Calculated properties

Bi2InS2SbTe4, lead-on-bismuth substitution (Pb(Bi)) (site 2 of 2) in a sheet, substituted fraction x = 1/4 by r2SCAN => length of lattice vector a 4.168 Å, lattice parameter b 7.392 Å, geometric thickness (center to center of the outermost atoms) 6.900 Å, mean dopant–neighbour distance over the 6 closest atoms 3.113 Å, ΔA_atom/A_atom -0.754 %